Computed values

compound & space group & method & highest phonon energy [meV] \\
\hline
Ge5 Ti6 & No. 72 & r²SCAN & 47 \\